Within BEEF-vdW, Al substituting for Sn in Pt2SnSi2 [P63/mmc] (1 in 8) is found to have a D(E) averaged from about 0.4 eV below to about 0.4 eV above EF of 0.320 states/eV per atom. Within HISS, a Sb-for-Si substitution in trigonal diiron silicide [#164] (16.7% Sb) is found to have a D(E) averaged from about 0.4 eV below to about 0.4 eV above EF of 0.253 states/eV per atom, a near-EF spin polarization of -34.03 %, a total magnetization of the cell of 30.25 μB and a largest on-site spin moment of 3.142 μB. orthorhombic Ag₄Ca₅Ga₂La [#65] (close pair) was studied in DFT-PBEsol, where its D(E) averaged from about 0.4 eV below to about 0.4 eV above EF equals 0.683 states/eV per atom. Within OFR2, a Cu-for-Al substitution in D0c AlPt₃ (1 in 8) is found to have a D(E) averaged from about 0.4 eV below to about 0.4 eV above EF of 0.644 states/eV per atom. Within GAM, orthorhombic AgCuIr₄ [#38] is found to have a D(E) averaged from about 0.4 eV below to about 0.4 eV above EF of 1.310 states/eV per atom. A Hf-for-Zr substitution in orthorhombic MnPZr [#62] (12.5% Hf) was studied in optB86b-vdW, where its D(E) averaged from about 0.4 eV below to about 0.4 eV above EF equals 0.559 states/eV per atom, its near-EF spin polarization equals -21.85 %, its total magnetization of the cell equals 14.83 μB and its largest on-site spin moment equals 1.887 μB. A neutral vacancy on the Hf sublattice (14-fold site) in trigonal Hf₆Sb₂V [#157] (27-atom cell) was studied in optB88-vdW, where its D(E) averaged from about 0.4 eV below to about 0.4 eV above EF equals 0.795 states/eV per atom. A neutral Ca vacancy in CaAu2Si2 [I4/mmm] (25-atom cell) was studied in rev-vdW-DF2, where its D(E) averaged from about 0.4 eV below to about 0.4 eV above EF equals 0.362 states/eV per atom. P substituting for S (site 3 of 4) in HfZr2TaS8 [C2/m] (1 in 16) was studied in r2SCAN+D3(BJ), where its D(E) averaged from about 0.4 eV below to about 0.4 eV above EF equals 0.312 states/eV per atom. A Sb-for-Pd substitution in CoO₂Pd delafossite (1 in 7) was studied in r2SCAN+SOC, where its D(E) averaged from about 0.4 eV below to about 0.4 eV above EF equals 0.261 states/eV per atom. Within vdW-DF-cx, a neutral vacancy on the Se sublattice in cubic Cu₃MoSe₄ [#215] (32-atom cell) (remark: doubtful: the average over energy may be far from the value at the Fermi level itself, and can even change the other way) is found to have a D(E) averaged from about 0.4 eV below to about 0.4 eV above EF of 0.594 states/eV per atom. Neutral Al on the Ni site in cubic AlNiRuTi [#216] (32-atom cell) was studied in r2SCAN+rVV10, where its D(E) averaged from about 0.4 eV below to about 0.4 eV above EF equals 0.646 states/eV per atom. A neutral H interstitial in PdBiSe [P213] (24-atom cell) was studied in v2-sregTM, where its D(E) averaged from about 0.4 eV below to about 0.4 eV above EF equals 0.390 states/eV per atom. As measured, Fe3Ga (Fm-3m) has an ordered moment of 2.18 μB (for Fe, 298 K, site D). Within rVV10, D03 Fe₃Ga [#225] is found to have a D(E) averaged from about 0.4 eV below to about 0.4 eV above EF of 1.032 states/eV per atom, a near-EF spin polarization of -32.54 % and a largest on-site spin moment of 2.377 μB. An Au-for-Cu substitution in tetragonal CuSi₂Zr [#129] (1 in 8) was studied in DFT (r2SCAN), where its D(E) averaged from about 0.4 eV below to about 0.4 eV above EF equals 0.348 states/eV per atom. A neutral Pt vacancy (next to 10 Cu and 2 Pt) in Pt3Cu7 [P-1] (30-atom cell) was studied in MVS, where its D(E) averaged from about 0.4 eV below to about 0.4 eV above EF equals 0.365 states/eV per atom. Within DFT (r2SCAN), Ge substituting for Si (next to 8 Nb and 2 Si) in TaNb4Si3 [C2/c] (1 in 12) is found to have a D(E) averaged from about 0.4 eV below to about 0.4 eV above EF of 0.512 states/eV per atom. Within r2SCAN+SOC, a Sr-for-Ca substitution (14-fold site) in orthorhombic Ca₅Ga₂Mg [#69] (1 in 20) is found to have a D(E) averaged from about 0.4 eV below to about 0.4 eV above EF of 0.824 states/eV per atom. A C-for-P substitution (3-fold site) in trigonal Cu₂Mg₃P₄Zn₂ [#164] (1 in 12) was studied in DFT-PBEsol, where its D(E) averaged from about 0.4 eV below to about 0.4 eV above EF equals 0.101 states/eV per atom. Within DFT-PBEsol, neutral Se on the S site (site 1 of 2) in monoclinic AuS₂Sc₄Se [#10] (32-atom cell) is found to have a D(E) averaged from about 0.4 eV below to about 0.4 eV above EF of 0.582 states/eV per atom. Within vdW-DF2, trigonal Cr₂N₅TiW₂ [#156] is found to have a D(E) averaged from about 0.4 eV below to about 0.4 eV above EF of 0.683 states/eV per atom. A Cu-for-Co substitution in orthorhombic Al₄CoNi₃ [#47] (1 in 4) was studied in DFT (r2SCAN), where its D(E) averaged from about 0.4 eV below to about 0.4 eV above EF equals 0.474 states/eV per atom. Within v2-sregTM, a neutral vacancy on the Pt sublattice (site 2 of 3) in monoclinic NiPt [#10] (36-atom cell) is found to have a D(E) averaged from about 0.4 eV below to about 0.4 eV above EF of 1.192 states/eV per atom, a near-EF spin polarization of -47.18 %, a total magnetization of the cell of 19.19 μB and a largest on-site spin moment of 0.864 μB. A Cd-for-In substitution in rhombohedral AuBaInZn [#160] (1 in 8) was studied in DFT-PBEsol, where its D(E) averaged from about 0.4 eV below to about 0.4 eV above EF equals 0.634 states/eV per atom. A Ru-for-Fe substitution (next to 3 Fe and 5 Si) in cubic Fe₁₁Si₅ [#221] (1 in 22) was studied in DFT-PBEsol, where its D(E) averaged from about 0.4 eV below to about 0.4 eV above EF equals 0.766 states/eV per atom, its near-EF spin polarization equals 37.14 %, its total magnetization of the cell equals 24.38 μB and its largest on-site spin moment equals 2.569 μB. Cd substituting for In in Zr2InAl [I-4m2] (11.1% Cd) was studied in r2SCAN+D3(BJ), where its D(E) averaged from about 0.4 eV below to about 0.4 eV above EF equals 0.608 states/eV per atom. Within BLYP, a neutral vacancy on the Nb sublattice (14-fold site) in rhombohedral GaNb₃Ru₄ [#166] (32-atom cell) is found to have a D(E) averaged from about 0.4 eV below to about 0.4 eV above EF of 0.651 states/eV per atom. Ca2PdIn [P4/mmm] was studied in HSEsol, where its D(E) averaged from about 0.4 eV below to about 0.4 eV above EF equals 0.420 states/eV per atom. hexagonal CoFe₂ [#187] was studied in DFT (r2SCAN), where its D(E) averaged from about 0.4 eV below to about 0.4 eV above EF equals 1.567 states/eV per atom. Cl substituting for S (site 2 of 3) in WVS3Se [Imm2] (1 in 12) was studied in r2SCAN+D3(BJ), where its D(E) averaged from about 0.4 eV below to about 0.4 eV above EF equals 0.178 states/eV per atom, its near-EF spin polarization equals -50.37 %, its total magnetization of the cell equals 2.909 μB and its largest on-site spin moment equals 0.907 μB. Within optB88-vdW, Al substituting for Sn (next to 1 Pt and 1 Sn) in Sr3PtSn3 [P-1] (1 in 12) is found to have a D(E) averaged from about 0.4 eV below to about 0.4 eV above EF of 0.483 states/eV per atom. trigonal Mg₃ScZn₈ [#156] was studied in DFT (LDA), where its D(E) averaged from about 0.4 eV below to about 0.4 eV above EF equals 0.368 states/eV per atom.